Computed values

monoclinic zirconium oxide (space group P2_1/c), Ti dopant on a Zr site, charge -1, spin 1/2, about C1 symmetry, nucleus: Zr with 7 O at 2.08 to 2.27 Å, 3.45 Å from the atom with the most spin | DD-PBE0 on HSE06 geometries (remark: hardly checked against measurements for such a metal; the isotropic part lacks core polarization) | axial ⁹¹Zr hyperfine coupling b (A∥ = a + 2b): 0.18 MHz